r²SCAN run on Sc4PdNi2Ag [R-3m], neutral vacant Ni site, 32 atoms/cell finished: mean radial displacement of the defect's first coordination shell (positive outward) = 0.020 angstrom, largest atomic shift in the host crystal = 0.064 angstrom
r²SCAN run on In3Al2Sb5 [Imm2] finished: computed smallest valence-to-conduction band gap at the same k-point = 0.751 eV